Simulation summary

| formula | symmetry | theory | remark | excess enthalpy over a mechanical mixture of P3m1 BiSCl and P3m1 BiSI [meV atom⁻¹] |
|---|---|---|---|---|
| ordered BiSI₀.₅Cl₀.₅ | #6 | RPA@r2SCAN | - | 2.572 |
| ordered BiSI₀.₂₅Cl₀.₇₅ | #156 | vdW-DF3-opt2 | doubtful: it includes the strain energy of another functional's geometry | 5.382 |